{"formula": "bare Si(111), with adatoms and rest atoms (2×2)", "case": "surface Si atom (bonded to 4 Si; 1.3 Å below the surface's top heavy atom; one of 9 alike)", "xc": "HSE06 ΔSCF on r2SCAN+rVV10 geometries", "remark": "the real surface's full reconstruction is left out", "Si 2p3/2 photoelectron peak position on a vacuum-referenced binding-energy scale calibrated with one experimental line [eV]": 104.23, "ΔBE(Si 2p3/2) vs. the substrate peak [eV]": 0.12}
{"formula": "hydroxylated α-cristobalite SiO2(101) (single silanols, 4.9 OH/nm²)", "case": "surface Si atom (bonded to 3 O, and to Si of the adsorbate; 1.7 Å below the adsorbate-free surface's top heavy atom) beside reacted SiH2 (turned into H3OSi (with OH from the slab, on Si)), coverage = 0.61/nm2", "xc": "r2SCAN ΔSCF on r2SCAN+rVV10 geometries", "remark": "its lab check passed, but had no case like this; other products may be lower", "Si 2p3/2 binding energy (referenced to the vacuum level of the adsorbate-free surface, calibrated to one measured line) [eV]": 107.79, "ΔBE(Si 2p3/2) vs. the substrate peak [eV]": -0.86, "Si 2p3/2 XPS shift due to initial-state effects, measured from the substrate's own peak [eV]": -0.44, "relaxation contribution to the Si 2p3/2 chemical shift with respect to the substrate peak [eV]": -0.42}
{"formula": "Si0.5Ge0.5(100) surface with OH bound to the Si atom and H to the Ge atom of each dimer, on alternating sides of the row", "case": "surface Si atom (bonded to 2 Ge, and to 2 O of the adsorbate; 4.3 Å below the adsorbate-free surface's top heavy atom) beside reacted O3 (split into 3 × O (on Si)), coverage = 0.82/nm2", "xc": "HSE06 ΔSCF on r2SCAN+rVV10 geometries", "remark": "one random arrangement of the alloy; other products may be lower", "Si 2p3/2 binding energy (referenced to the vacuum level of the adsorbate-free surface, calibrated to one measured line) [eV]": 105.06, "ΔBE(Si 2p3/2) vs. the substrate peak [eV]": 1.33}
{"formula": "bare CoSi2(111), ending in a Si-Co-Si trilayer", "case": "surface Si atom (bonded to 3 Co and Si, and to O of the adsorbate; level with the adsorbate-free surface's top heavy atom) beside intact adsorbed CO2, coverage 0.91 per nm²", "xc": "RPBE ΔSCF on r2SCAN+rVV10 geometries", "remark": "its lab check passed, but had no case like this", "silicon 2p3/2 electron binding energy below the Fermi level after calibration against a single experimental peak [eV]": 99.81, "ΔBE(Si 2p3/2) vs. the substrate peak [eV]": 0.31}
{"formula": "bare β-Si3N4 (0001) surface", "case": "surface Si atom (bonded to 3 N, and to N of the adsorbate; 0.2 Å below the adsorbate-free surface's top heavy atom; one of 3 alike) beside intact adsorbed Hf(NMe2)4, coverage = 0.67/nm2", "xc": "PBEsol ΔSCF on r2SCAN+rVV10 geometries", "remark": "its lab check passed, but had no case like this; the surface is metastable, as it has a lower form; partly dissociated, with a bond stretched by over 18%", "Si 2p3/2 binding energy (referenced to the vacuum level of the adsorbate-free surface, calibrated to one measured line) [eV]": 106.97, "ΔBE(Si 2p3/2) vs. the substrate peak [eV]": 0.24}
{"formula": "hydroxyl-covered (0001) face of alpha-Al2O3 bearing 15.3 bridged OH groups per square nanometre", "case": "Si atom (bonded to 3 Cl and Si, and to O of the surface) of intact adsorbed Si2Cl6, coverage = 0.73/nm2", "xc": "r2SCAN ΔSCF on r2SCAN+rVV10 geometries", "remark": "its lab check passed, but had no case like this; partly dissociated, with a bond stretched by over 18%; a bond of the surface opens", "Si 2p3/2 binding energy (referenced to the vacuum level of the adsorbate-free surface, calibrated to one measured line) [eV]": 106.23}
{"formula": "bare Ir(111) surface", "case": "Si atom (in SiH; bonded to H, and to 3 Ir of the surface) of reacted SiH4 (split into SiH (on Ir) and 3 × H (on Ir)), coverage = 0.98/nm2", "xc": "r2SCAN ΔSCF on r2SCAN+rVV10 geometries", "remark": "its lab check passed, but had no case like this; other products may be lower", "silicon 2p3/2 electron binding energy below the Fermi level after calibration against a single experimental peak [eV]": 99.86}
{"formula": "clean NiSi(010) surface (indexed in Pnma with b as the shortest axis)", "case": "surface Si atom (bonded to 4 Ni and Si, and to C of the adsorbate; 0.1 Å above the adsorbate-free surface's top heavy atom) beside reacted EtCOOH (split into C3H5O (on Ni and Si) and OH (on Si)), coverage = 0.89/nm2", "xc": "r2SCAN ΔSCF on r2SCAN+rVV10 geometries", "remark": "its lab check passed, but had no case like this; the thin slab distorts; the surface is metastable, as it has a lower form; other products may be lower", "silicon 2p3/2 electron binding energy below the Fermi level after calibration against a single experimental peak [eV]": 99.00, "ΔBE(Si 2p3/2) vs. the substrate peak [eV]": -0.57, "Si 2p3/2 XPS shift due to initial-state effects, measured from the substrate's own peak [eV]": -0.58, "relaxation contribution to the Si 2p3/2 chemical shift with respect to the substrate peak [eV]": 0.01}
{"formula": "bare (001) surface of C54-TiSi2", "case": "Si atom (bonded to H, and to 2 Si and 2 Ti of the surface) of intact adsorbed Si2H6, coverage = 0.64/nm2", "xc": "PBEsol ΔSCF on r2SCAN+rVV10 geometries", "remark": "its lab check passed, but had no case like this; the thin slab distorts; the surface is metastable, as it has a lower form; partly dissociated, with a bond stretched by over 18%; at best metastable, as a reacted form is lower", "silicon 2p3/2 electron binding energy below the Fermi level after calibration against a single experimental peak [eV]": 99.90, "ΔBE(Si 2p3/2) vs. the substrate peak [eV]": 0.74}